Computed values

Rh6NiPt (space group Cmmm) by r2SCAN+rVV10 (remark: doubtful) -> net magnetic moment μ 0.29 μB/atom